Computed values

Crystal; System; Method; Remark; Result
vacuum-separated Hf₀.₅Zr₀.₅O₂ (010) slab containing 6 cation layers and constructed from the monoclinic structure (space group P21/c); alternating Hf and Zr planes, 2 HCl adsorbed per 27 Å² cell on each surface; r2SCAN+rVV10; not checked against measurements; "avg. M–OH bond length (surface OH, bound to 2 cations) 2.09 Å; avg. OH Bader charge (at the surface, bound to 2 cations) -0.66 e"
vacuum-separated HfO₂ (-111) slab containing 3 cation layers and constructed from the monoclinic structure (space group P21/c); 4 H₂O adsorbed on each surface per 44 Å² cell; r2SCAN+rVV10; "not checked against measurements; some molecules are loosely bound and turn easily; sensitive to the arrangement of H"; "average bond length of 2-fold cation-coordinated OH at the termination with the lower vacuum level 2.18 Å; average net Bader charge of OH with 2 cation neighbors at the lower-vacuum-level surface -0.69 e; mean Bader charge of H2O bound to no cations (at the face with the lower vacuum level) -0.02 e; ⟨d(H₂O–cation)⟩ for H₂O bound to 1 cation (lower-vacuum-level surface) 2.33 Å; mean q_Bader of H₂O bound to 1 cation (face with lower E_vac) 0.00 e"